First-principles data

With HSE06-D3(BJ)//r2SCAN+rVV10, we obtain for the reaction MgCl2(NH3)* + 2 H* (on O) → Mg vacancy holding 2 H + MgCl2(NH3)(g) at a top Mg atom (originally bonded to 5 O) on bare MgO(100) (1.41 nm² cell) (remark: not checked against measurements; a state may be metastable) an energy to desorb the etch product of 3.40 eV.
With HSE06-D3(BJ)//r2SCAN+rVV10, we obtain for the reaction MgBr2* → Mg vacancy + MgBr2(g) at a top Mg atom (originally bonded to 5 F) on MgF2 (110) (lateral cell area of 1.58 nm²) (remark: not checked against measurements; a state may be metastable) an energy to desorb the etch product of 4.29 eV.
Calculations on the reaction Zr(acac)* + 3 F* → Zr vacancy + ZrF3(acac)(g) at a top Zr atom (originally bonded to 6 F) on β-ZrF4(-111) slab (lateral cell area of 1.80 nm²) with ωB97M-V//r2SCAN+rVV10 (remark: not checked against measurements) yield an energy to desorb the etch product of 2.92 eV.
With r2SCAN+rVV10, we obtain for the reaction Hf(acac)* + 3 F* → Hf vacancy + HfF3(acac)(g) at a top Hf atom (originally bonded to 5 F and 1 O) on am-HfO2 with 6.7 F per nm² of surface (lateral cell area of 1.19 nm²) (remark: not checked against measurements; a state may be metastable; one patch of a glass that a learned potential made; the surface is metastable, as it has a lower form) an energy to desorb the etch product of 4.46 eV.
With rev-vdW-DF2//r2SCAN+rVV10, we obtain for the reaction AlI* + 2 F* → Al vacancy + AlF2I(g) at a top Al atom (originally bonded to 2 O and 2 F) on amorphous Al2O3 with 7.2 F per nm² (1.11 nm² cell) (remark: not checked against measurements; one patch of a glass that a learned potential made; the surface is metastable, as it has a lower form) an energy to desorb the etch product of 2.73 eV.
With rev-vdW-DF2//r2SCAN+rVV10, we obtain for the reaction Zr(HCOO)* + 3 F* → Zr vacancy + ZrF3(HCOO)(g) at a top Zr atom (originally bonded to already come out onto the surface, 6.4 Å from its site, and has 6 F) on surface-fluorinated monoclinic ZrO2(-111) (F coverage: 18.0 atoms/nm²) (on a reconstructed surface, cell area 1.33 nm²) (remark: not checked against measurements; includes a rearrangement of the surface; the surface has many rebuilt forms, and lower ones may exist; the surface is metastable, as it has a lower form) an energy to desorb the etch product of 2.38 eV.
With HSE06-D3(BJ)//r2SCAN+rVV10, we obtain for the reaction Al(NMe2)* + 2 F* → Al vacancy + AlF2(NMe2)(g) at a top Al atom (originally bonded to 5 F) on a-AlF3 (lateral cell area of 1.39 nm²) (remark: not checked against measurements; one site of one small amorphous model) an energy to desorb the etch product of 3.88 eV.
With rev-vdW-DF2//r2SCAN+rVV10, we obtain for the reaction La(hfac)3* + 3 H* (on O) → La vacancy holding 3 H + La(hfac)3(g) at a top La atom (originally bonded to 6 O) on bare hexagonal La2O3(0001) (1.20 nm² cell) (remark: not checked against measurements; a state may be metastable; crowded by its periodic images) an energy to desorb the etch product of 4.10 eV.